We ran LDA on LaMnPtGe₂ (I-4m2) and found that its computed band gap is 0.00 eV.
We ran HSE06 on MgMnCl₆ (P312) and found that its computed band gap is 1.63 eV.
As measured, unstrained CuAlTe2 (I-42d) has a band gap of 2.06 eV. We ran HSE06 on CuAlTe2 (I-42d) (-2.25% uniaxial strain along [001]) and found that its computed band gap is 2.21 eV.
We ran LDA+SOC on ordered In₂Ga₀.₅Al₀.₅Pd (P-6m2) and found that its computed band gap is 0.00 eV.
We ran vdW-DF2 on Sr₂CaGa₂P₄ (P1) and found that its computed band gap is 1.05 eV.
We ran HSE06+D3(BJ) on C₂₈H₂₀N₂O₄ (C2/c) (under 1.5 GPa pressure) and found that its computed band gap is 1.57 eV.
When W₃NbS₂Se₄Te₂ (P3m1) is calculated with HSE06+D3(BJ), the computed band gap is 0.00 eV.
We ran DD-RSH-CAM on C₇H₆N₄S (P-1) and found that its computed band gap is 4.36 eV.
When FeNb2S6 (Cm) (Cm order with 67% unlike pairs) is calculated with HISS, the computed band gap is 1.96 eV.
When scandium monobismuthide (ScBi) (R-3m) (at the lattice parameters of AmBi) is calculated with PBEsol+SOC, the computed band gap is 0.00 eV.
We ran HSE06 on C₁₉Cr₂Fe₃O₁₉Sb₂ (P-1) (-3% [010] uniaxial strain, lateral dimensions fixed) and found that its computed band gap is 2.80 eV.
When C₇H₅N₃O₆ (P-1) is calculated with r²SCAN+D3(BJ) (remark: doubtful: the cell isn't fully relaxed), the computed band gap is 2.96 eV.
We ran SCAN on Na2UO4 (I4/mmm) and found that its computed band gap is 2.35 eV.
When BaPbAl4Se4Te4 (C222) (on the lattice of BaCaAl4Se4Te4) is calculated with HSE12, the computed band gap is 2.80 eV.
When ZrTiPd2Si2 (R3m) is calculated with r²SCAN-L, the computed band gap is 0.77 eV.
We ran PBEsol on CsLaTa2O6 (Fm-3m) and found that its computed band gap is 0.00 eV.
We ran r2SCAN on Ba₂FePbS₆ (P4/mmm) and found that its computed band gap is 0.00 eV.
When sodium tin tribromide (NaSnBr₃) (P1) (ordered, space group Cm, 14% unlike pairs) is calculated with GW (G0W0 from r²SCAN), the computed band gap is 4.04 eV.
When Ge₃Pb₄C₅ (P3m1) is calculated with HSE06, the computed band gap is 0.00 eV.
We ran HSE06 on ordered In₂.₅Al₀.₅N₂P (P3m1) ([11-20] axis strained uniaxially by +2%) and found that its computed band gap is 0.00 eV.
We ran revM11 on CdGeGa₂O₅ (P3m1) and found that its computed band gap is 6.66 eV.
When TiVO₄ (Pmn2₁) (at the lattice parameters of VWO₄) is calculated with HSE06 (remark: doubtful), the computed band gap is 1.71 eV.
When C6H12Se2 (P-1) (at 1.5 GPa) is calculated with HSE06+D3, the computed band gap is 2.64 eV.
When V₂MoTiN₄ (P-6m2) is calculated with WC, the computed band gap is 0.00 eV.